DFT results

At the r²SCAN level, the Ti adatom on Si-terminated C54 TiSi2(011) (top atoms shifted to the lowest form found in the cut's own cell, with a the shortest axis and c the longest) (remark: not checked against measurements; its lowest form is Si vacancy plus Si adatom plus Ti adatom; a lower form of the defect may exist; uses lower magnetic states in which it wasn't relaxed; this form of the face wouldn't be stable in equilibrium) shows an effective formation energy (against the bulk, stoichiometric crystal at 300 °C) of 0.14 eV.